PBEsol ΔSCF on HSE06 geometries gives an O atom (bonded to 3 Al at 1.76 to 1.92 Å; 2.5 Å from the defect's centre; 3.7 Å into the amorphous Al2O3 from the other interface) at interstitial H (charge -1; 5.4 Å into the amorphous Al2O3 from the interface) in a stack of a-Al2O3 on a-SiO2 (remark: atoms' shifts narrowly missed their lab check; one small model of the interface; includes a wider rearrangement of the stack; atoms move off their sites) an O 1s chemical shift relative to the same atom in the absence of the defect of -1.30 eV, an O 1s core-level shift in the initial-state approximation, with respect to the same atom in the absence of the defect of -1.28 eV and a screening part of the defect-induced O 1s core-level shift (same atom, with vs. without the defect) of -0.02 eV. HSE06 ΔSCF predicts that an O atom (bonded to 2 Si at 1.64 Å with an angle of 137°; 3.6 Å from the defect's centre; 4.7 Å into the amorphous SiO2 from the other interface) at interstitial C (charge 0; 5.7 Å into the amorphous SiO2 from the interface) in a stack of SiO2/4H-SiC(1-100) (remark: atoms' shifts narrowly missed their lab check; one small model of the interface) has an O 1s chemical shift relative to the same atom in the absence of the defect of -0.15 eV. HSE06 ΔSCF on r2SCAN geometries predicts that an O atom (neighbours Ga at 1.95 Å (which has 4 O), In at 2.23 Å (6 O), In at 2.24 Å (5 O), In at 2.35 Å (6 O); 2.42 Å from the defect) at an O vacancy (charge 0; the missing O was bonded to 2 In and 1 Ga; nearest metals In at 1.9 Å, In at 2.1 Å, Ga at 2.2 Å, In at 3.6 Å and In at 3.6 Å) in In-Ga-O in the amorphous phase (In:Ga at. ratio 2:1) (remark: not checked against measurements; a learned potential made the glass; it may ionize in a larger cell) has a core-electron binding energy shift ΔCEBE of O 1s from the O mean in the defect-free film of 0.08 eV. LAK ΔSCF on r2SCAN geometries gives an O atom (neighbours Ga at 1.86 Å (which has 5 O), Ga at 1.86 Å (3 O); 3.15 Å from the defect) at an O vacancy (charge 0; the missing O was bonded to 3 Ga; nearest metals Ga at 1.5 Å, Ga at 1.7 Å, Ga at 2.5 Å, Ga at 3.3 Å and Ga at 3.5 Å) in a-In–Ga–Zn–O with cation ratio In:Ga:Zn = 1:4:1 (remark: not checked against measurements; a learned potential made the glass) a core-electron binding energy shift ΔCEBE of O 1s from the O mean in the defect-free film of -0.59 eV. HSE06 ΔSCF on r2SCAN geometries predicts that an O atom (neighbours Zn at 1.93 Å (which has 4 O), Zn at 1.96 Å (4 O), Ga at 2.00 Å (5 O), Ga at 2.08 Å (5 O); 2.51 Å from the defect) at interstitial H (charge -1; as H on metal; nearest metals Ga at 1.6 Å, Zn at 2.3 Å, Zn at 2.4 Å, Ga at 2.7 Å and Zn at 3.1 Å) in amorphous In-Ga-Zn oxide (In:Ga:Zn = 1:3:2) (remark: not checked against measurements; a learned potential made the glass; usually not the lowest form at this charge; without the cell's charged background, about 0.2 eV higher per unit of positive charge) has a core-electron binding energy shift ΔCEBE of O 1s from the O mean in the defect-free film of -0.41 eV. HSE06 ΔSCF predicts that an O atom (bonded to 1 N at 1.39 Å and 2 Ga at 1.92 to 2.02 Å; bonded to the added N; 1.9 Å into the amorphous In3GaZn2O8 from the interface) at an O vacancy with added NH (charge +6; 0.6 Å into the amorphous In3GaZn2O8 from the interface) in a stack of amorphous Al2O3 on amorphous In3GaZn2O8 (remark: atoms' shifts narrowly missed their lab check; one small model of the interface; includes a wider rearrangement of the stack; an unsure alignment; atoms move off their sites; the passivant doesn't stay bonded at the defect) has an EB − ⟨EB⟩ for O 1s (average taken inside the amorphous In3GaZn2O8 without the defect) of 4.47 eV. r2SCAN ΔSCF predicts that an O atom (of a hydroxyl; neighbours Ga at 1.88 Å (which has 5 O), Ga at 1.88 Å (4 O); H at 0.971 Å; 0.97 Å from the defect) at interstitial H (charge +1; as a hydroxyl; nearest metals Ga at 2.4 Å, Ga at 2.5 Å, Ga at 2.7 Å, Ga at 2.7 Å and In at 3.5 Å) in amorphous In-Ga oxide (In:Ga = 1:5) (remark: a learned potential made the glass; includes a lasting rearrangement of the glass; without the cell's charged background, about 0.2 eV higher per unit of positive charge) has a core-electron binding energy shift ΔCEBE of O 1s from the O mean in the defect-free film of 1.98 eV. PBEsol ΔSCF on r2SCAN geometries predicts that the O-Sn pair (OAs–SnGa) in gallium(III) arsenide (charge 0, atom: O with 3 Ga at 2.00 Å, part of the defect) (remark: such values missed their lab check; one k-point can split like atoms by about 0.3 eV; less sure, as charge may have moved towards the hole) has an O 1s BE shift referenced to the oxygen-on-arsenic defect with charge +1 of -0.50 eV. LAK ΔSCF on r2SCAN geometries predicts that an O atom (neighbours In at 2.13 Å (which has 4 O), In at 2.21 Å (5 O), In at 2.38 Å (6 O), In at 2.40 Å (5 O); 2.5 Å from the defect) at an O vacancy (charge +2; the missing O was bonded to 4 In; nearest metals In at 2.3 Å, In at 2.5 Å, In at 2.5 Å, In at 3.1 Å and In at 3.6 Å) in a-In–Ga–Zn–O with cation ratio In:Ga:Zn = 10:1:1 (remark: not checked against measurements; a learned potential made the glass; without the cell's charged background, about 0.2 eV higher per unit of positive charge) has a core-electron binding energy shift ΔCEBE of O 1s from the O mean in the defect-free film of 0.44 eV. HSE06 ΔSCF predicts that an O atom (bonded to 2 Al at 1.75 to 1.85 Å and 1 Ga at 1.96 Å; 3.9 Å from the defect's centre; 1.1 Å into the amorphous Al2O3 from the interface at the Ga face (0001) of GaN) at an N vacancy (charge +3; 1.5 Å into the GaN from the interface at the Ga face (0001) of GaN) in a stack of Al2O3-on-GaN heterostructure with (0001) substrate orientation (remark: atoms' shifts narrowly missed their lab check; one small model of the interface; the glass has partly ordered; includes a wider rearrangement of the stack; atoms move off their sites) has an O 1s chemical shift relative to the same atom in the absence of the defect of 1.87 eV. HSE06 ΔSCF on r2SCAN geometries predicts that the C-Ta pair (CO–TaHf) in monoclinic hafnium dioxide (charge +3, on the O site with 3 Hf at 2.04 to 2.14 Å, atom: O with 1 C at 1.52 Å, 1 Ta at 2.11 Å and 2 Hf at 2.33 to 2.51 Å, 1.5 Å from the defect) (remark: such values missed their lab check) has a ΔEB(O 1s) relative to the same site in the perfect lattice of 2.34 eV and an O 1s XPS chemical shift vs. the mean of all oxygen sites in the defect-free crystal of 2.08 eV. r2SCAN ΔSCF predicts that an O atom (of a hydroxyl; neighbours In at 2.11 Å (which has 6 O), In at 2.29 Å (6 O), In at 2.38 Å (6 O); H at 0.980 Å; 0.98 Å from the defect) at interstitial H (charge +1; as a hydroxyl; nearest metals In at 2.4 Å, In at 2.6 Å, In at 2.7 Å, Ga at 2.8 Å and Ga at 2.8 Å) in a-In–Ga–Zn–O with cation ratio In:Ga:Zn = 4:1:1 (remark: a learned potential made the glass; includes a lasting rearrangement of the glass; without the cell's charged background, about 0.2 eV higher per unit of positive charge) has a core-electron binding energy shift ΔCEBE of O 1s from the O mean in the defect-free film of 1.14 eV. PBEsol ΔSCF on r2SCAN geometries predicts that an O atom (bonded to 2 Si at 1.59 to 1.66 Å with an angle of 166°; 2.2 Å from the defect's centre; 4.0 Å into the amorphous SiO2 from the electrode's outer plane) at an O vacancy (2.0 Å into the amorphous SiO2 from the electrode's outer plane) in a stack of a-HfO2 and a-SiO2 between two TiN(001) electrodes (+1.7 O/nm²) (remark: atoms' shifts narrowly missed their lab check; one small model of the interface; the stack has a lower, rebuilt form; the shift's zero is unsure by a few tenths of an eV; includes this model's interface dipole) has an O 1s XPS peak shift toward higher binding energy relative to the mean line of defect-free a-HfO2 at 3–5.5 Å from the metal of 0.24 eV, an initial-state binding-energy shift ΔE_init of O 1s w.r.t. the site average in pristine a-HfO2 at a distance of 3 to 5.5 Å from the metal of -0.80 eV and a final-state relaxation contribution to the O 1s BE shift relative to the average for atoms 3 to 5.5 Å from the metal in pristine amorphous HfO2 of 1.04 eV. HSE06 ΔSCF on r2SCAN geometries gives the Ti-Zn pair (TiGa–ZnGa) in monoclinic gallia (charge 0, on the Ga site with 6 O at 1.94 to 2.07 Å, atom: O with 1 Ti at 1.82 Å, 1 Ga at 1.85 Å and 1 Zn at 2.14 Å, 1.8 Å from the defect) (remark: such values missed their lab check) a ΔEB(O 1s) relative to the same site in the perfect lattice of 0.15 eV and an O 1s XPS chemical shift vs. the mean of all oxygen sites in the defect-free crystal of -0.08 eV. HSE06 ΔSCF gives an O atom (bonded to 2 Si at 1.62 Å with an angle of 132°; 3.2 Å from the defect's centre; 4.8 Å into the amorphous SiO2 from the other interface) at interstitial H (charge -1; 3.8 Å into the amorphous SiO2 from the interface) in a stack of Si(001)–SiO2 interface model 2 (remark: atoms' shifts narrowly missed their lab check; one small model of the interface) an O 1s chemical shift relative to the same atom in the absence of the defect of -0.51 eV. r2SCAN ΔSCF on r2SCAN+rVV10 geometries gives an O atom (in OH; bonded to H, and to 3 Ti of the surface) of the adsorbed product of the step H2O → OH* + H* (H2O dissociates at a bond to H) on Ti(0001) (clean surface) (surface coverage 0.84 nm⁻²) (remark: not checked against measurements; the product may have lower forms) a XPS chemical shift of O 1s vs. O bonded to 2 H in H2O(g) (adsorbate-free surface work function added) of -2.51 eV, an initial-state O 1s binding energy shift (vs. O bound to 2 H in gaseous H2O, work function of the adsorbate-free surface added) of 2.20 eV and a final-state (FS) term of the O 1s CLS (ref. O bound to 2 H in H2O gas, adsorbate-free surface WF added) of -4.71 eV.